First-principles data

According to rigid-ion Morse (force field), tetragonal Sn₃GeO₈ (P-4m2) (at 2.5 GPa) has an average volume per atom of 12.3 Å³ per atom.
At the DFT-PBEsol level, rhombohedral MgYScHfO₆ (R3) (-3.6% biaxial strain in the (0001) plane) shows an average volume per atom of 11.5 Å³ per atom.